Computed values

crystal	symmetry	system	theory	remark	result
orthorhombic Hg2Cd2SeTe3	Pmm2, #25	Au_Hg, sublattice concentration 1/8	DFT-r2SCAN	-	ΔE_sub 0.9 eV
monoclinic Ge3Si	P21/m, #11	(110)-oriented surface, d_slab = 10.1 Å, hydrogen termination	LAK	-	IP 4.8 eV
orthorhombic Co5Nb	Cmmm, #65	(100)-oriented surface, t_film = 7.1 Å	DFT-PBEsol	-	mean density of states in a window of roughly ±0.2 eV centred on EF 1.381 states/eV per atom; spin polarization near EF -58.45 %; largest single-site spin moment (m_max) 1.644 Bohr magnetons
B4CO4	I-4	(110) surface, 16.1 Å film	DFT-HSE06	-	nearest-neighbor distance averaged over all atoms 1.472 angstrom; slab thickness between the outermost nuclei 15.12 angstrom; minimum distance between any two atoms 1.359 angstrom
monoclinic Au2Rb4O	C2/m, #12	-	vdW-DF-cx	-	average electron effective mass 0.66 m₀
orthorhombic SnPd7P2	Fmmm, #69	(110)-oriented surface, t_film = 5.9 Å	DFT-r2SCAN	-	workfunction 4.5 eV
hexagonal Fe3Mn3Ge2	P-6m2, #187	As_Ge (site 1 of 2), sublattice concentration 1/6	DFT-HSE06	doubtful: the cells may be in different spin or electronic states, so their differences needn't come from the stated change	mean density of states in a window of roughly ±0.4 eV centred on EF 0.311 states/eV per atom; spin polarization near EF -16.69 %; total magnetization of the cell 60.4 Bohr magnetons; largest single-site spin moment (m_max) 3.928 Bohr magnetons
orthorhombic Al3Au3La	Pmmn, #59	-	DFT-r2SCAN	-	mean density of states in a window of roughly ±0.4 eV centred on EF 0.388 states/eV per atom
orthorhombic CoY3	Pnma, #62	-	DFT-r2SCAN	-	E_f -0.1 eV per atom
triclinic CuAuCs2TeSe	P1, #1	-	vdW-DF-cx	-	theoretical band-gap energy 1.7 eV
orthorhombic Mg2EuSi2	Fmmm, #69	-	DFT-PBEsol	-	lattice parameter a 6.069 angstrom; b 6.073 angstrom; c lattice constant 11.27 angstrom; theoretical density 4.104 g cm⁻³; nearest-neighbor distance averaged over all atoms 2.676 angstrom; Si–neighbour distance averaged over the 5 closest atoms 2.632 angstrom
orthorhombic VHf3N	Cmcm, #63	-	DFT-HSE06	-	mean density of states in a window of roughly ±0.4 eV centred on EF 0.739 states/eV per atom
BaNiSnGe2	I4mm	(100) surface, 4.6 Å film	BEEF-vdW	-	workfunction 3.6 eV
trigonal Ga2Ni2ScLa	P-3m1, #164	(10-10)-oriented surface, t_film = 11.0 Å	DFT-HSE06	-	theoretical band-gap energy 0.0 eV
rhombohedral AgPd2La3	R-3c, #167	(11-20)-oriented surface, t_film = 7.7 Å	SevenNet-0 (machine-learned potential)	doubtful: the cells may differ in a second way, such as a distortion that only some of them made, so their differences needn't come from the stated change	surface energy 0.6 J m-2
rhombohedral Zn3Ca2Sr2	R-3m, #166	(10-11)-oriented surface, t_film = 8.9 Å	DFT-PBEsol	-	workfunction 2.8 eV
monoclinic Sn6AsTe3S2	C2/m, #12	(010)-oriented surface, t_film = 6.4 Å	DFT-r2SCAN	-	mean density of states in a window of roughly ±0.2 eV centred on EF 0.250 states/eV per atom
monoclinic La6SiP2Se3	C2/m, #12	neutral H_i, 36 atoms/cell	DFT (LDA)	-	mean density of states in a window of roughly ±0.4 eV centred on EF 0.326 states/eV per atom
Ba2PI	R-3m	(11-20) surface, 11.7 Å film	DFT-r2SCAN	-	theoretical band-gap energy 1.3 eV
cubic NbAlSr2O6	Fm-3m, #225	Mo_Al, sublattice concentration 1/4	DFT-HSE06	-	theoretical maximum gap around the Fermi energy 2.121 eV; theoretical energy of the lowest unoccupied state relative to the highest occupied state 1.382 eV; total magnetization of the cell 3 Bohr magnetons; largest single-site spin moment (m_max) 1.632 Bohr magnetons
trigonal Na3Ba3PBi2	P31m, #157	neutral F_i, 27 atoms/cell	DFT-HSE06	-	theoretical maximum gap around the Fermi energy 0.978 eV; theoretical energy of the lowest unoccupied state relative to the highest occupied state 0.000 eV
triclinic LiCl2	P-1, #2	neutral Cl_Li, 24 atoms/cell	PBE0	-	theoretical maximum gap around the Fermi energy 3.872 eV; theoretical energy of the lowest unoccupied state relative to the highest occupied state 3.872 eV
hexagonal BiAgBa	P63/mmc, #194	La_Ba, sublattice concentration 1/8	DFT-r2SCAN	-	ΔE_sub 0.7 eV
rhombohedral In4ScY2La	R-3m, #166	-	DFT-r2SCAN	-	mean density of states in a window of roughly ±0.4 eV centred on EF 0.641 states/eV per atom